{"formula": "Ru2Al3", "sg": "I4/mmm", "case": "Os2Al3-type structure, in tension along [100], other stresses relaxed", "xc": "DFT-PBEsol", "remark": "not checked against measurements", "engineering tensile strain at the peak stress [%]": 11.2}
{"formula": "amorphous InGaZnO4 (a-InGaZnO4)", "case": "O atom (of a hydroxyl; neighbours Zn at 1.99 Å (which has 5 O), Ga at 2.01 Å (5 O), Zn at 2.25 Å (4 O); H at 0.989 Å; 0.99 Å from the defect) at interstitial H (charge +1; as a hydroxyl; nearest metals Ga at 2.5 Å, Zn at 2.5 Å, Zn at 2.7 Å, Ga at 2.7 Å and Ga at 2.8 Å)", "xc": "r²SCAN ΔSCF", "remark": "a learned potential made the glass; includes a lasting rearrangement of the glass; without the cell's charged background, about 0.2 eV higher per unit of positive charge", "core-level O 1s binding-energy shift (relative to its element's mean in the defect-free film) [eV]": 1.06}
{"formula": "bare Ru(0001) surface", "case": "tetrakis(ethylmethylamido)hafnium adsorbed on a full inhibitor layer of bis(dimethylamino)dimethylsilane (bound by SiMe2(NMe2)2 → SiC6H17N2* + ½ H2; 1.9 per nm²), 1.57 nm² periodic slab model", "xc": "optB88-vdW//r²SCAN+rVV10", "remark": "not checked against measurements", "molecular adsorption energy (negative if bound) [eV]": -1.06}
{"formula": "Ge–Sn bond cleavage in GeH3-SnH3 (a cluster model of GeSn) by HF2⁻ in aqueous solution", "case": "direct mechanism with no adduct intermediate, 3 additional explicit waters, etchant concentration 1 mol/L", "xc": "LC-ωPBE-D3(BJ)/SMD//B3LYP-D4", "remark": "this method missed its lab check; the change with temperature is unreliable", "log10 of the Eyring rate per bond in s⁻¹ (80 °C, 1 mol/L of etchant)": -9.4}